{"compound": "amorphous InGaZnO4 of low density (5.53 g/cm³)", "system": "In atom (neighbours O at 2.01, 2.02, 2.10 and 2.24 Å; nearest metal Zn at 3.09 Å; 2.17 Å from the defect) at an O vacancy (charge +2; the missing O was bonded to 2 In and 1 Ga; nearest metals In at 2.2 Å, Ga at 2.3 Å, In at 2.4 Å, In at 3.3 Å and Ga at 3.6 Å)", "method": "HSE06 on r2SCAN geometries", "remark": "such values missed their lab check, which had only other elements; a learned potential made the glass", "indium-115 quadrupolar coupling C_Q [MHz]": 425, "EFG asymmetry parameter η": 0.69}